Ge4 S1 Se3 (Pm, monoclinic) by DFT-LDA -> hole effective mass (harmonic mean over directions) 0.532 m_e
S3 Se3 Sn2 Zr1, sheet, using the TiSn<sub>2</sub>S<sub>3</sub>Se<sub>3</sub> cell parameters by DFT (PBE) -> hole effective mass (harmonic mean over directions) 0.208 m_e